Calculated properties

Ni(CO)3 adsorbed on Ni(111)
functional: rev-vdW-DF2
remark: some starts fell apart, so it may be short-lived
shortest bond from adsorbate Ni to surface Ni: 2.40 Å
shortest bond from adsorbate C to surface Ni: 1.92 Å
longest Ni-O bond length within the adsorbate: 2.20 Å
C-O bond length within the adsorbate: 1.22 Å